Simulation summary

Task: estimate the HSE result for Mo6Ta5Hf (Immm).
Answer: average DOS within approximately ±0.4 eV of the Fermi level 0.797 states/eV per atom